{"compound": "NaO8Sb3", "space_group": "P2_1/c, No. 14", "method": "DFT (r2SCAN)", "net magnetization [μB per atom]": 0.0}
{"compound": "wollastonite (calcium metasilicate)", "space_group": "P-1, No. 2", "system": "neutral oxygen monovacancy (VO), oxygen chemical potential at its upper limit", "method": "DFT (r2SCAN)", "formation enthalpy [eV]": 5.9}